* ordered FeSn0.5Ge0.5 in P4/mmm: vdW-DF3-opt1 elastic stiffness constant C33 302.0 GPa, elastic stiffness constant C44 34.27 GPa, Poisson's ratio (Voigt–Reuss–Hill average) 0.367, isotropic aggregate V_P 5.113 km s⁻¹, transverse acoustic velocity v_T in polycrystalline form 2.345 km s⁻¹, elastic-constant Debye temperature T_D 333.8 K
* HfWSe2Te2 in P-6m2: r²SCAN+rVV10 elastic stiffness constant C33 48.45 GPa, elastic stiffness constant C44 11.28 GPa, Poisson's ratio (Voigt–Reuss–Hill average) 0.341
* ordered Cd0.625Hg0.375S in P3m1: DFT (PBEsol) elastic stiffness constant C33 93.95 GPa, elastic stiffness constant C44 14.34 GPa, Poisson's ratio (Voigt–Reuss–Hill average) 0.374, isotropic aggregate V_P 3.750 km s⁻¹, transverse acoustic velocity v_T in polycrystalline form 1.683 km s⁻¹, elastic-constant Debye temperature T_D 193.4 K
* SrCdZn2Si2 in P-3m1: DFT (PBEsol) elastic stiffness constant C33 64.25 GPa, elastic stiffness constant C44 12.07 GPa, Drude ħω_p (rms average over x, y and z) 3.177 eV, ħω_p,ab 3.391 eV, intraband plasma frequency ω_p (E ∥ c) 2.700 eV, directionally averaged resistivity–mean free path product 31.58 10⁻¹⁶ Ω m²
* Sr2LaNbO6 in R-3: DFT (PBEsol) elastic stiffness constant C33 181.0 GPa, elastic stiffness constant C44 37.68 GPa, Poisson's ratio (Voigt–Reuss–Hill average) 0.332, isotropic aggregate V_P 5.809 km s⁻¹, transverse acoustic velocity v_T in polycrystalline form 2.911 km s⁻¹, elastic-constant Debye temperature T_D 394.4 K
* Ga2AlAsBi2 in P3m1: DFT (PBEsol) elastic stiffness constant C33 91.74 GPa, elastic stiffness constant C44 22.18 GPa, Poisson's ratio (Voigt–Reuss–Hill average) 0.289, isotropic aggregate V_P 3.527 km s⁻¹, transverse acoustic velocity v_T in polycrystalline form 1.920 km s⁻¹, elastic-constant Debye temperature T_D 208.2 K
* B3N2P in I-4m2: GAM elastic stiffness constant C33 571.4 GPa, elastic stiffness constant C44 293.6 GPa, Poisson's ratio (Voigt–Reuss–Hill average) 0.121, H_V (empirical estimate) 38.70 GPa, isotropic aggregate V_P 13.45 km s⁻¹, transverse acoustic velocity v_T in polycrystalline form 8.832 km s⁻¹
* HgInPTe in R3m: DFT (PBEsol) elastic stiffness constant C33 98.21 GPa, elastic stiffness constant C44 15.59 GPa, Poisson's ratio (Voigt–Reuss–Hill average) 0.337, isotropic aggregate V_P 3.431 km s⁻¹, transverse acoustic velocity v_T in polycrystalline form 1.701 km s⁻¹, elastic-constant Debye temperature T_D 182.6 K